Ta2AlC in P63/mmc, Mg migration by the vacancy mechanism, on Al's site, paired with a vacancy of Al | PBEsol on r²SCAN geometries (remark: not checked against measurements; activation energies built on it missed their lab check) | in-plane migration barrier, (001) plane 0.82 eV | peak energy of the highest impurity–vacancy exchange step, measured from the most strongly bound impurity–vacancy pair 0.82 eV
NbB2 in P6/mmm, Ag migration by the interstitial mechanism | optB86b-vdW on r²SCAN geometries (remark: not checked against measurements) | in-plane migration barrier, (001) plane 3.80 eV | upper bound on the 3D migration barrier 3.85 eV | transition-state solution energy of Ag, highest saddle, vs. elemental bulk Ag 13.04 eV | energy cost of the true interstitial over the most stable form, where it replaces a host atom on its site 3.70 eV | migration barrier for purely interstitial diffusion, without occupying a host lattice site 0.10 eV
diffusion of the pair of substitutional Ni and a vacancy on Cu sites along the (112)[1-10] symmetric tilt grain boundary in θ-CuAl2 | r²SCAN (remark: not checked against measurements; a path might leave an antisite behind; a lower path may exist) | ΔE_m ([1-10]) 2.57 eV | ΔE_m ([11-1]) 2.57 eV | lowest-direction migration energy relative to bulk 1.05 eV | migration barrier in the easiest direction minus the bulk's, plus the segregation energy 0.04 eV
diffusion of the pair of substitutional S and a vacancy on Si sites along the coincidence interface of tetragonal MoSi2(110) with Ru(0001), matched at 7:19 surface cells, rotated by 4.2°, Ru strained by 1.6% and 1.3% | GGA-PBEsol (remark: the same calculation in r2SCAN missed its lab check; an idealized interface) | ΔE_m ([-111]) 2.31 eV | in-plane diffusion barrier ⊥ [-111] 2.31 eV | lowest-direction migration energy relative to bulk 1.19 eV | migration barrier in the easiest direction minus the bulk's, plus the segregation energy 0.25 eV
V2AlC in P63/mmc, No. 194, interstitial Ag (Ag_i) diffusion | HSE06 on r²SCAN geometries (remark: not checked against measurements; a hybrid on so coarse a k-mesh is unreliable in a metal) | in-plane migration barrier, (001) plane 0.33 eV
TaB2 in P6/mmm, No. 191, Fe diffusion by exchange with a vacancy, substituting for Ta, as a complex with a vacant Ta site | RPBE on r²SCAN geometries (remark: not checked against measurements; an upper bound; activation energies built on it missed their lab check) | in-plane migration barrier, (001) plane 4.64 eV | upper bound on the 3D migration barrier 6.52 eV | peak energy of the highest impurity–vacancy exchange step, measured from the most strongly bound impurity–vacancy pair 1.58 eV
V2N in P-31m, No. 162, interstitial Pd (Pd_i) diffusion | PBEsol on r²SCAN geometries (remark: not checked against measurements) | in-plane migration barrier, (001) plane 1.76 eV | migration barrier in all three dimensions 3.19 eV | transition-state solution energy of Pd, highest saddle, vs. elemental bulk Pd 6.95 eV
HfN in Fm-3m, No. 225, In diffusion by exchange with a vacancy, substituting for N, as a complex with a vacant N site | RPBE on r²SCAN geometries (remark: not checked against measurements; activation energies built on it missed their lab check) | migration barrier in all three dimensions 2.83 eV | peak energy of the highest impurity–vacancy exchange step, measured from the most strongly bound impurity–vacancy pair 2.49 eV
IrSi in Pnma, No. 62, Au diffusion by exchange with a vacancy, replacing iridium, paired with an iridium vacancy, b the shortest and c the longest axis | r²SCAN (remark: not checked against measurements; an upper bound; activation energies built on it missed their lab check) | migration barrier E_m (∥ [010]) 3.20 eV | upper bound on the migration barrier within the (001) plane 3.38 eV | upper bound on the 3D migration barrier 3.39 eV | peak energy of the highest impurity–vacancy exchange step, measured from the most strongly bound impurity–vacancy pair 2.81 eV
RuSi in Pm-3m, No. 221, Cu diffusion by exchange with a vacancy, substituting for Ru, as a complex with a vacant Ru site | PBEsol on r²SCAN geometries (remark: not checked against measurements; an upper bound; activation energies built on it missed their lab check) | migration barrier in all three dimensions 3.60 eV | peak energy of the highest impurity–vacancy exchange step, measured from the most strongly bound impurity–vacancy pair 1.90 eV
ZrC in Fm-3m, No. 225, Rh diffusion by exchange with a vacancy, substituting for C, as a complex with a vacant C site | optB86b-vdW on r²SCAN geometries (remark: not checked against measurements; activation energies built on it missed their lab check) | migration barrier in all three dimensions 2.70 eV | peak energy of the highest impurity–vacancy exchange step, measured from the most strongly bound impurity–vacancy pair 1.00 eV
CaF2 in Fm-3m, No. 225, vacancy-mediated Sc diffusion on the Ca sublattice, path: the lowest for long-range travel, charge -1 | HSE (remark: not checked against measurements) | activation energy for migration 1.99 eV | pressure derivative of the migration barrier, dE_m/dP 23.2 Å^3 | lowest slope of migration energy vs. tensile biaxial strain in the (001) plane among hop orientations -206 meV/% | strain derivative of the migration barrier for biaxial strain in the (001) plane (tensile positive), maximum over orientations -134 meV/% | smallest signed change in migration barrier per unit tensile strain over all orientations, uniaxial stress along [110] -87 meV/% | max. dE_m/dε over orientations (uniaxial stress ∥ [110], tensile ε > 0) 18 meV/%
IrAl in Pm-3m, V migration by the vacancy mechanism, on Al's site, paired with a vacancy of Al | RPBE on r²SCAN geometries (remark: not checked against measurements; activation energies built on it missed their lab check) | migration barrier in all three dimensions 3.05 eV | peak energy of the highest impurity–vacancy exchange step, measured from the most strongly bound impurity–vacancy pair 3.05 eV
Zr in P63/mmc, Cr migration by the vacancy mechanism, on Zr's site, paired with a vacancy of Zr | PBEsol on r²SCAN geometries (remark: not checked against measurements) | in-plane migration barrier, (001) plane 0.79 eV | upper bound on the 3D migration barrier 0.80 eV | peak energy of the highest impurity–vacancy exchange step, measured from the most strongly bound impurity–vacancy pair 0.79 eV | solute–vacancy binding energy (positive = attractive) 0.00 eV
cubic BAs in F-43m, Si migration by the vacancy mechanism, path: the lowest for long-range travel, on B's site, paired with a vacancy of B, charge -2 | r²SCAN (remark: not checked against measurements) | activation energy for migration 3.70 eV | pressure derivative of the migration barrier, dE_m/dP 2.7 Å^3 | lowest slope of migration energy vs. tensile biaxial strain in the (001) plane among hop orientations -110 meV/% | strain derivative of the migration barrier for biaxial strain in the (001) plane (tensile positive), maximum over orientations 78 meV/% | smallest signed change in migration barrier per unit tensile strain over all orientations, uniaxial stress along [110] -62 meV/% | max. dE_m/dε over orientations (uniaxial stress ∥ [110], tensile ε > 0) 66 meV/%
W2C in P-31m, No. 162, Cr diffusion by exchange with a vacancy, substituting for W, as a complex with a vacant W site | RPBE on r²SCAN geometries (remark: not checked against measurements; activation energies built on it missed their lab check) | migration barrier E_m (∥ [001]) 2.50 eV | upper bound on the 3D migration barrier 2.54 eV | peak energy of the highest impurity–vacancy exchange step, measured from the most strongly bound impurity–vacancy pair 1.94 eV